| Compound | Case | Method | Remark | Eb(H) referenced to H interstitial 4.5 Å inside a-Al2O3, bound > 0, EF = EV of a-InGaZn4O7 [eV] | Eb (positive if bound) vs. interstitial H 4.5 Å into amorphous Al2O3, EF at mid-gap of amorphous InGaZn4O7 [eV] | Binding energy versus interstitial H 4.5 Å into amorphous Al2O3, positive if bound, n-type limit with EF at the a-InGaZn4O7 CBM [eV] |
|---|---|---|---|---|---|---|
| missing O atom with H added, near the boundary of amorphous Al2O3 on amorphous InGaZn4O7 | a-Al2O3 side of interface 1, d = 1.9 Å | r2SCAN | one site in one model; a lower structure may be missing; the passivant doesn't stay bonded at the defect; not checked against measurements | -0.46 | -0.46 | -0.46 |